Computed values

crystal  symmetry  case  functional  mean atomic volume [Å3/atom]
MgCdZnHgSe4  Pmm2  1 + 1 superlattice  PET-OMAD-S (machine-learned potential)  26.3
Pd₃Pt₃Cu₄ intermetallic  P2/c, #13  superlattice period 2 + 2  HISS  13.9
Mn2AlGa  P4/mmm  -  r²SCAN  13.4
magnesium cadmium telluride MgCdTe₂  Pmmn, #59  superlattice period 2 + 2  GGA-PBEsol  26.4
LaRuAl₃ intermetallic  Pm-3m, #221  -  r²SCAN  20.9
MoIr₂Ga intermetallic  P4/mmm, #123  -  PET-OMat-S (machine-learned potential)  14.6
PdTeSe  P-3m1, #164  superlattice period 4 + 4  r²SCAN+D3(BJ)  22.0
zirconium iridium tin silicide Zr₂Ir₄SnSi  Amm2, #38  superlattice period 1 + 1  r²SCAN  17.0